Computed values

With a learned potential, on a structure that the potential relaxed and DFT didn't, we obtain for rhombohedral Ba2Fe3Co5Sn6Sb18 in R-3 a MLIP-relaxed volume (no DFT relaxation) of 22.63 Å³ per atom, an energy of formation ΔEf from a machine-learned interatomic potential at the geometry optimized with that potential rather than DFT of -0.257 eV per atom and a MLIP energy above competing phases (MLIP-relaxed structure, no DFT relaxation) of 31 meV/atom.
Calculations on Ti3MnRu2O in Fd-3m with a learned potential, on a structure that the potential relaxed and DFT didn't yield a MLIP-relaxed volume (no DFT relaxation) of 13.22 Å³ per atom, an energy of formation ΔEf from a machine-learned interatomic potential at the geometry optimized with that potential rather than DFT of -1.028 eV per atom and a MLIP energy above competing phases (MLIP-relaxed structure, no DFT relaxation) of 205 meV/atom.
With a learned potential, on a structure that the potential relaxed and DFT didn't, we obtain for orthorhombic LaOsC2 in Amm2 a MLIP-relaxed volume (no DFT relaxation) of 15.16 Å³ per atom, an energy of formation ΔEf from a machine-learned interatomic potential at the geometry optimized with that potential rather than DFT of -0.077 eV per atom and a MLIP energy above competing phases (MLIP-relaxed structure, no DFT relaxation) of 167 meV/atom.
With a learned potential, on a structure that the potential relaxed and DFT didn't, we obtain for tetragonal KNaTc2O6 in P4/mmm a MLIP-relaxed volume (no DFT relaxation) of 11.29 Å³ per atom, an energy of formation ΔEf from a machine-learned interatomic potential at the geometry optimized with that potential rather than DFT of -1.676 eV per atom and a MLIP energy above competing phases (MLIP-relaxed structure, no DFT relaxation) of 24 meV/atom.
Calculations on triclinic Li5CuSb2O8 in P-1 with a learned potential, on a structure that the potential relaxed and DFT didn't yield a MLIP-relaxed volume (no DFT relaxation) of 10.10 Å³ per atom, an energy of formation ΔEf from a machine-learned interatomic potential at the geometry optimized with that potential rather than DFT of -1.896 eV per atom and a MLIP energy above competing phases (MLIP-relaxed structure, no DFT relaxation) of 57 meV/atom.
Calculations on Hf2GeO2 in Amm2 with a learned potential, on a structure that the potential relaxed and DFT didn't yield a MLIP-relaxed volume (no DFT relaxation) of 14.23 Å³ per atom, an energy of formation ΔEf from a machine-learned interatomic potential at the geometry optimized with that potential rather than DFT of -2.343 eV per atom and a MLIP energy above competing phases (MLIP-relaxed structure, no DFT relaxation) of 294 meV/atom.
Calculations on trigonal Pt3AlO2 in P-3m1 with a learned potential, on a structure that the potential relaxed and DFT didn't yield a MLIP-relaxed volume (no DFT relaxation) of 11.85 Å³ per atom, an energy of formation ΔEf from a machine-learned interatomic potential at the geometry optimized with that potential rather than DFT of -1.402 eV per atom and a MLIP energy above competing phases (MLIP-relaxed structure, no DFT relaxation) of 128 meV/atom.
Calculations on tetragonal Hf6O6H5 in P-4m2 with a learned potential, on a structure that the potential relaxed and DFT didn't yield a MLIP-relaxed volume (no DFT relaxation) of 10.34 Å³ per atom, an energy of formation ΔEf from a machine-learned interatomic potential at the geometry optimized with that potential rather than DFT of -2.229 eV per atom and a MLIP energy above competing phases (MLIP-relaxed structure, no DFT relaxation) of 80 meV/atom.
With a learned potential, on a structure that the potential relaxed and DFT didn't, we obtain for hexagonal Zr3V5Bi in P6_3/mmc a MLIP-relaxed volume (no DFT relaxation) of 17.94 Å³ per atom, an energy of formation ΔEf from a machine-learned interatomic potential at the geometry optimized with that potential rather than DFT of -0.076 eV per atom and a MLIP energy above competing phases (MLIP-relaxed structure, no DFT relaxation) of 75 meV/atom.
With a learned potential, on a structure that the potential relaxed and DFT didn't, we obtain for Co4Zn in I4/m a MLIP-relaxed volume (no DFT relaxation) of 11.27 Å³ per atom, an energy of formation ΔEf from a machine-learned interatomic potential at the geometry optimized with that potential rather than DFT of 0.015 eV per atom and a MLIP energy above competing phases (MLIP-relaxed structure, no DFT relaxation) of 48 meV/atom.
With a learned potential, on a structure that the potential relaxed and DFT didn't, we obtain for monoclinic La2Cu3O6 in C2/m a MLIP-relaxed volume (no DFT relaxation) of 12.74 Å³ per atom, an energy of formation ΔEf from a machine-learned interatomic potential at the geometry optimized with that potential rather than DFT of -2.086 eV per atom and a MLIP energy above competing phases (MLIP-relaxed structure, no DFT relaxation) of 54 meV/atom.
With a learned potential, on a structure that the potential relaxed and DFT didn't, we obtain for YScO3 in Pnma a MLIP-relaxed volume (no DFT relaxation) of 12.12 Å³ per atom, an energy of formation ΔEf from a machine-learned interatomic potential at the geometry optimized with that potential rather than DFT of -3.973 eV per atom and a MLIP energy above competing phases (MLIP-relaxed structure, no DFT relaxation) of 10 meV/atom.
Calculations on tetragonal BeInBS4 in I-4 with a learned potential, on a structure that the potential relaxed and DFT didn't yield a MLIP-relaxed volume (no DFT relaxation) of 17.40 Å³ per atom, an energy of formation ΔEf from a machine-learned interatomic potential at the geometry optimized with that potential rather than DFT of -0.797 eV per atom and a MLIP energy above competing phases (MLIP-relaxed structure, no DFT relaxation) of 30 meV/atom.
With a learned potential, on a structure that the potential relaxed and DFT didn't, we obtain for trigonal Co2Te3 in P3m1 a MLIP-relaxed volume (no DFT relaxation) of 22.67 Å³ per atom, an energy of formation ΔEf from a machine-learned interatomic potential at the geometry optimized with that potential rather than DFT of -0.085 eV per atom and a MLIP energy above competing phases (MLIP-relaxed structure, no DFT relaxation) of 157 meV/atom.
Calculations on rhombohedral MnGaO3 in R3m with a learned potential, on a structure that the potential relaxed and DFT didn't yield a MLIP-relaxed volume (no DFT relaxation) of 10.16 Å³ per atom, an energy of formation ΔEf from a machine-learned interatomic potential at the geometry optimized with that potential rather than DFT of -2.000 eV per atom and a MLIP energy above competing phases (MLIP-relaxed structure, no DFT relaxation) of 160 meV/atom.
With a learned potential, on a structure that the potential relaxed and DFT didn't, we obtain for CoPd5SnS2 in I-4m2 a MLIP-relaxed volume (no DFT relaxation) of 15.56 Å³ per atom, an energy of formation ΔEf from a machine-learned interatomic potential at the geometry optimized with that potential rather than DFT of -0.398 eV per atom and a MLIP energy above competing phases (MLIP-relaxed structure, no DFT relaxation) of 90 meV/atom.
Calculations on Ni5Pd30B4 in I4/m with a learned potential, on a structure that the potential relaxed and DFT didn't yield a MLIP-relaxed volume (no DFT relaxation) of 13.48 Å³ per atom, an energy of formation ΔEf from a machine-learned interatomic potential at the geometry optimized with that potential rather than DFT of -0.142 eV per atom and a MLIP energy above competing phases (MLIP-relaxed structure, no DFT relaxation) of 14 meV/atom.
With a learned potential, on a structure that the potential relaxed and DFT didn't, we obtain for monoclinic SrHg2As2O7 in C2 a MLIP-relaxed volume (no DFT relaxation) of 15.50 Å³ per atom, an energy of formation ΔEf from a machine-learned interatomic potential at the geometry optimized with that potential rather than DFT of -1.566 eV per atom and a MLIP energy above competing phases (MLIP-relaxed structure, no DFT relaxation) of 92 meV/atom.
With a learned potential, on a structure that the potential relaxed and DFT didn't, we obtain for tetragonal Au2WSe4 in I-42m a MLIP-relaxed volume (no DFT relaxation) of 24.91 Å³ per atom, an energy of formation ΔEf from a machine-learned interatomic potential at the geometry optimized with that potential rather than DFT of -0.104 eV per atom and a MLIP energy above competing phases (MLIP-relaxed structure, no DFT relaxation) of 176 meV/atom.
With a learned potential, on a structure that the potential relaxed and DFT didn't, we obtain for cubic Tl2BaO4 in Fd-3m a MLIP-relaxed volume (no DFT relaxation) of 17.10 Å³ per atom, an energy of formation ΔEf from a machine-learned interatomic potential at the geometry optimized with that potential rather than DFT of -1.436 eV per atom and a MLIP energy above competing phases (MLIP-relaxed structure, no DFT relaxation) of 77 meV/atom.
Calculations on orthorhombic RuSi (ruthenium monosilicide) in Pnma with a learned potential, on a structure that the potential relaxed and DFT didn't yield a MLIP-relaxed volume (no DFT relaxation) of 13.28 Å³ per atom, an energy of formation ΔEf from a machine-learned interatomic potential at the geometry optimized with that potential rather than DFT of -0.567 eV per atom and a MLIP energy above competing phases (MLIP-relaxed structure, no DFT relaxation) of 87 meV/atom. In the lab, RuSi (phase not stated) shows a formation enthalpy of -67 kJ/mol (298 K).
With a learned potential, on a structure that the potential relaxed and DFT didn't, we obtain for hexagonal Hf2Mn3P in P6_3/mmc a MLIP-relaxed volume (no DFT relaxation) of 14.20 Å³ per atom, an energy of formation ΔEf from a machine-learned interatomic potential at the geometry optimized with that potential rather than DFT of -0.520 eV per atom and a MLIP energy above competing phases (MLIP-relaxed structure, no DFT relaxation) of 122 meV/atom.
Calculations on La2ScGa6 in P-6m2 with a learned potential, on a structure that the potential relaxed and DFT didn't yield a MLIP-relaxed volume (no DFT relaxation) of 21.45 Å³ per atom, an energy of formation ΔEf from a machine-learned interatomic potential at the geometry optimized with that potential rather than DFT of -0.713 eV per atom and a MLIP energy above competing phases (MLIP-relaxed structure, no DFT relaxation) of 12 meV/atom.
Calculations on tetragonal LiBrF4 in P4/nmm with a learned potential, on a structure that the potential relaxed and DFT didn't yield a MLIP-relaxed volume (no DFT relaxation) of 15.49 Å³ per atom, an energy of formation ΔEf from a machine-learned interatomic potential at the geometry optimized with that potential rather than DFT of -1.567 eV per atom and a MLIP energy above competing phases (MLIP-relaxed structure, no DFT relaxation) of 54 meV/atom.